According to r²SCAN+rVV10, the ligand transfer Cl* + CF3COOH → CF3COO* + HCl, which hands CF3COO to a top Ni atom (originally bonded to 5 Cl) on NiCl2(10-14) slab (surface unit cell of 1.44 nm²) (remark: not checked against measurements) has an adsorption energy before reaction (negative if bound) of -0.98 eV, an overall reaction energy, separated reactants to separated products of 0.52 eV, a reaction energy before product desorption, relative to the separated reactants of -0.04 eV, an E_des of the gaseous product of 0.56 eV and an E_rxn for the most stable form of the surface found, isolated reactants to isolated products of 0.26 eV.
According to RPBE//r²SCAN+rVV10, the etch step (*NH)(*O)2SiF + CH3F(g) → (*NH)(*O)SiF2 + *OCH3 (CH3F breaking the Si-O back bond; NH in place of one of the site's O neighbours) on hydroxylated (101) face of α-cristobalite (SiO2) bearing 4.9 Q³ silanols per nm² (1.63 nm² supercell) (remark: not checked against measurements) has a reactant adsorption energy (negative if bound) of -0.06 eV, a product energy minus the sum of the isolated reactant energies of 1.77 eV and a net energy change from non-interacting reactants to product at the preferred site among those tested of 1.20 eV.
According to RPBE//r²SCAN+rVV10, the reaction Ru(dmbd)(CO)3 → Ru(dmbd)(CO)2* + CO* (dissociative adsorption; dmbd = 2,3-dimethylbutadiene) on clean Al(111) (surface cell area 1.10 nm²) (remark: not checked against measurements) has an adsorption energy before reaction (negative if bound) of 0.82 eV, a reaction energy with the separated reactants as the zero of energy, to the product of 1.10 eV and a product energy referenced to the separated reactants, at the energetically preferred site found of 0.99 eV.
According to rev-vdW-DF2//r²SCAN+rVV10, the etch step HF(g) → F (on 1 Ga) + H (on 1 O) (HF splitting its H-F bond, starting over Ga and O) on fluorinated β-Ga2O3(010), with 2.9 terminal F and 8.7 bridging F per nm² (1.37 nm² supercell) (remark: not checked against measurements; the surface is metastable, as it has a lower form) has a reactant adsorption energy (negative if bound) of -1.16 eV, a product energy minus the sum of the isolated reactant energies of -0.39 eV and an energy of the same dissociation (from the separated reactants to its lowest product found, which may be bonded otherwise than in the equation) of -0.73 eV.
At the r²SCAN+rVV10 level, the etch step HF(g) → F (on 1 Hf) + H (on 1 O) (HF splitting its H-F bond, starting over Hf and O) on bare amorphous HfO2 (1.19 nm² cell) (remark: not checked against measurements; one patch of a glass that a learned potential made) shows an adsorption energy before reaction (negative if bound) of -0.55 eV and a reaction energy with the separated reactants as the zero of energy of -2.48 eV.
At the HSE06-D3(BJ)//r²SCAN+rVV10 with a ωB97M-V cluster correction level, the reaction GeH4(g) + H* → GeH3* + H2(g) (exchange with a surface group; the two bonds swap partners) at a surface Si atom on H/Si(001)-(2×1) with ε∥ = +3.0% (surface cell area 2.51 nm²) (remark: not checked against measurements) shows an adsorption energy before reaction (negative if bound) of -0.29 eV, a reaction energy ΔE, separated reactants → separated products of -0.25 eV, a reaction energy ΔE, separated reactants → adsorbed products (before desorption) of -0.27 eV and a product desorption energy of 0.02 eV.
According to rev-vdW-DF2//r²SCAN+rVV10, the reaction PH3(g) + H* → PH2* + H2(g) (exchange with a surface group; the two bonds swap partners) at a surface Si atom on H-covered Si(001)-(2×1) whose reaction site has one C atom directly underneath (surface cell area 2.36 nm²) (remark: not checked against measurements) has an adsorption energy before reaction (negative if bound) of -0.20 eV, a reaction energy ΔE, separated reactants → separated products of -0.26 eV, a reaction energy ΔE, separated reactants → adsorbed products (before desorption) of -0.31 eV and a product desorption energy of 0.05 eV.
According to ωB97M-V//r²SCAN+rVV10, the ligand transfer F* + Hhfac → hfac* + HF, which hands hfac to a top Zr atom (originally bonded to 5 F and 3 O) on fluorinated monoclinic ZrO2(-111) surface at a F coverage of 18.0 nm⁻² (surface unit cell of 1.33 nm²) (remark: not checked against measurements; the starting site has a lower form; the surface is metastable, as it has a lower form) has an adsorption energy before reaction (negative if bound) of -0.76 eV, an overall reaction energy, separated reactants to separated products of -0.23 eV and a reaction energy before product desorption, relative to the separated reactants of 0.30 eV.
According to r²SCAN+rVV10, the ligand transfer F* + Hacac → acac* + HF, which hands acac to a top Sc atom (originally bonded to 5 F) on ScF3(100) at its fivefold site (1.62 nm² cell) (remark: not checked against measurements) has an adsorption energy before reaction (negative if bound) of -1.89 eV, an overall reaction energy, separated reactants to separated products of -0.86 eV, a reaction energy before product desorption, relative to the separated reactants of -1.83 eV and an E_des of the gaseous product of 0.97 eV.
At the rev-vdW-DF2//r²SCAN+rVV10 level, the etch step (*N)SnF3 + HCl(g) → *NH + SnClF3(g) (HCl breaking the last Sn-N back bond; once the site has reacted with 2 HF; Sn in place of the reacting Si atom; the site also has a dative bond to *NH; the site also has a dative bond to *NH2) on (0001) face of beta-Si3N4 carrying 6.0 NH2 and 6.0 NH groups per square nanometer (1.50 nm² supercell) (remark: not checked against measurements) shows a reactant adsorption energy (negative if bound) of -0.53 eV, an overall reaction energy (isolated reactants to isolated products) of 0.58 eV, an energy of the adsorbed products relative to the separated reactants of -1.13 eV and a desorption energy of the gas-phase product of 1.71 eV.
According to ωB97M-V//r²SCAN+rVV10 with a CCSD(T) cluster correction, the reaction SiH2(g) + Cl* → SiH2Cl* (insertion in a surface bond) at a surface Ge atom next to Ge on Cl/Si(001)-(2×1) (surface cell area 2.36 nm²) (remark: not checked against measurements; a structure isn't fully relaxed) has an adsorption energy before reaction (negative if bound) of -1.59 eV and a reaction energy with the separated reactants as the zero of energy, to the product of -3.15 eV.
At the RPBE//r²SCAN+rVV10 level, the reaction SiH4(g) → SiH3* + H* (dissociative adsorption) at the two atoms of one dimer (bare Si and bare Si) on clean Si0.25Ge0.75(001)-2×1, strained to the lattice of Si (−3.0%) (2.36 nm² cell) (remark: not checked against measurements; one random arrangement of the alloy) shows an adsorption energy before reaction (negative if bound) of 0.07 eV and a reaction energy with the separated reactants as the zero of energy, to the product of -1.55 eV.
According to RPBE//r²SCAN+rVV10, the etch step (*Ge)3GeCl + H2O(g) → (*Ge)3Ge(OH) + HCl(g) (H2O replacing Cl) on chlorine-terminated germanium (111) with one Ge-Cl bond per top-layer atom (1.25 nm² supercell) (remark: not checked against measurements) has a reactant adsorption energy (negative if bound) of 0.05 eV, an overall reaction energy (isolated reactants to isolated products) of 0.40 eV, an energy of the adsorbed products relative to the separated reactants of 0.38 eV and a desorption energy of the gas-phase product of 0.03 eV.
At the r²SCAN+rVV10 level, the etch step HF(g) → F (on 1 Si) + H (on 1 Co and 1 Si) (HF breaking its H-F bond) on clean CoSi2(111) surface terminated by a Si-Co-Si trilayer (surface unit cell of 1.10 nm²) (remark: not checked against measurements) shows an adsorption energy before reaction (negative if bound) of -0.23 eV and a reaction energy with the separated reactants as the zero of energy of -1.90 eV.
According to RPBE//r²SCAN+rVV10, the reaction SiH4(g) → SiH3* + H* (dissociative adsorption; SiH3 goes to the N atom and H to the Ga atom) at two bonded surface atoms (bare Ga and bare N) on GaN(10-10) surface without adsorbates (surface cell area 1.32 nm²) (remark: not checked against measurements) has an adsorption energy before reaction (negative if bound) of 0.05 eV and a reaction energy with the separated reactants as the zero of energy, to the product of -1.61 eV.
According to r²SCAN+rVV10, the ligand transfer O* + Hacac → O-H* + acac*, which hands acac to a top Sn atom (originally bonded to 5 O) on bare rutile SnO2(110) (1.29 nm² cell) (remark: not checked against measurements; sensitive to the slab's thickness) has an adsorption energy before reaction (negative if bound) of -2.22 eV and a reaction energy with the separated reactants as the zero of energy of -3.22 eV.
According to HSE06-D3(BJ)//r²SCAN+rVV10, the reaction SiH4(g) → SiH3* + H* (dissociative adsorption) at the two atoms of one dimer (bare Si and bare Si) on clean Si(001)-2×1 with one Sb atom at the nearest top-layer site of the same type, not bonded to the site (surface cell area 2.36 nm²) (remark: not checked against measurements) has an adsorption energy before reaction (negative if bound) of -0.48 eV and a reaction energy with the separated reactants as the zero of energy, to the product of -2.40 eV.
According to ωB97M-V//r²SCAN+rVV10, the ligand transfer F* + TiCl4 → Cl* + TiFCl3, which hands Cl to a top Hf atom (originally bonded to 6 F) on HfF4(100) (1.52 nm² cell) (remark: not checked against measurements) has an adsorption energy before reaction (negative if bound) of -1.02 eV, an overall reaction energy, separated reactants to separated products of -0.02 eV, a reaction energy before product desorption, relative to the separated reactants of -0.70 eV and an E_des of the gaseous product of 0.69 eV.
According to RPBE//r²SCAN+rVV10, the ligand transfer O* + TiF4 → O-TiF3* + F*, which hands F to a top Mo atom (originally bonded to 6 O) on bare alpha-MoO3(010) (surface unit cell of 1.29 nm²) (remark: not checked against measurements; the slab may be too thin) has an adsorption energy before reaction (negative if bound) of 0.46 eV and a reaction energy with the separated reactants as the zero of energy of 1.47 eV.
At the HSE06-D3(BJ)//r²SCAN+rVV10 level, the reaction AsH2C(CH3)3(g) → AsHC(CH3)3* + H* (dissociative adsorption; AsHC(CH3)3 goes to the Ga atom and H to the As atom) at a threefold atom at the trench's edge and the dimer atom that it bears (bare Ga and bare As) on clean GaAs(001)-β2(2×4) (2.55 nm² cell) (remark: not checked against measurements) shows an adsorption energy before reaction (negative if bound) of -1.44 eV and a reaction energy with the separated reactants as the zero of energy, to the product of -1.17 eV.
At the RPBE//r²SCAN+rVV10 level, the etch step HF(g) → F (on 1 Ti) + H (on 1 O) (HF splitting its H-F bond, starting over Ti and O) on fluorinated anatase TiO2(001), with 4.7 terminal F per nm² (1.28 nm² cell) (remark: not checked against measurements) shows an adsorption energy before reaction (negative if bound) of 0.09 eV and a reaction energy with the separated reactants as the zero of energy of -0.07 eV.
At the r²SCAN+rVV10 level, the reaction O-SiMe2(NMe2)* + H2O → O-SiMe2(OH)* + HNMe2 (co-reactant's ligand exchange; following O-H* + SiMe2(NMe2)2 → O-SiMe2(NMe2)* + HNMe2; the grafted Si is bonded to one O of the surface) on hydroxylated (0001) surface of α-Al2O3 with a bridging OH density of 15.3 nm⁻² (surface cell area 1.37 nm²) (remark: not checked against measurements) shows an adsorption energy before reaction (negative if bound) of -0.67 eV, a reaction energy ΔE, separated reactants → separated products of -0.39 eV, a ΔE_rxn from the separated reactants to the separated products, at the most favourable site found of -0.56 eV, a reaction energy ΔE, separated reactants → adsorbed products (before desorption) of -0.94 eV and a product desorption energy of 0.55 eV.
According to HSE06-D3(BJ)//r²SCAN+rVV10, the etch step *Ga + *OH + HCl(g) → *Ga-Cl + H2O(g) (HCl turning OH into H2O, with its Cl going to Ga) on a-InGaZnO4 surface, OH coverage 6.9 nm⁻² (surface unit cell of 1.16 nm²) (remark: not checked against measurements; one patch of a glass that a learned potential made; the surface is metastable, as it has a lower form) has an adsorption energy before reaction (negative if bound) of -0.48 eV, an overall reaction energy, separated reactants to separated products of -0.85 eV, a reaction energy before product desorption, relative to the separated reactants of -1.40 eV and an E_des of the gaseous product of 0.55 eV.